DFT results

A Zn atom (neighbours O at 1.87 and 1.95 Å; H at 1.96 Å; nearest metal Ga at 2.54 Å; 1.85 Å from the defect) at an O vacancy holding one H (charge 0; as H on metal; the missing O was bonded to 1 Ga and 2 Zn; nearest metals Zn at 1.9 Å, Ga at 1.9 Å, Zn at 2.2 Å, Ga at 2.8 Å and Zn at 2.9 Å) in amorphous InGaZnO4 (a-InGaZnO4) was studied in r2SCAN (remark: not checked against measurements; a learned potential made the glass; the structure isn't a minimum in HSE06; the isotropic part lacks core polarization; this form is never the stable one in HSE06), where its Fermi contact term a_iso for ⁶⁷Zn equals 308 MHz, its smallest-magnitude principal value of the ⁶⁷Zn hyperfine tensor equals 293 MHz, its intermediate-magnitude ⁶⁷Zn A-tensor principal component equals 298 MHz and its largest-magnitude principal value of the ⁶⁷Zn hyperfine tensor equals 334 MHz.